Simulation summary

At the r2SCAN+U+rVV10 level, NiIrCl6 (P-31c) shows a mean Bader charge (Ni) of 1.15 e, a mean Bader charge (Ir) of 1.21 e and a mean Bader charge (Cl) of -0.39 e.